First-principles data

GdHf7O15F (P1); r2SCAN; density: 9.65 g/cm³; energy above competing phases: 41 meV/atom; cohesive energy: 7.63 eV/atom
Ca-Pd-Pb compound Ca3Pd4Pb13 (P42/mmc); r2SCAN; density: 9.96 g/cm³; energy above competing phases: 67 meV/atom; cohesive energy: 3.27 eV/atom; states at Fermi level: 0.39 per eV per atom
CsCu5AuP2 (P4/mmm); r2SCAN; density: 6.94 g/cm³; cohesive energy: 3.60 eV/atom; states at Fermi level: 0.326 per eV per atom
Hg(NO3)2 (P-3); r2SCAN+D4; density: 4.80 g/cm³ [observed: Hg(NO3)2 (phase not stated): density 4.3 g/cm³ (298 K)]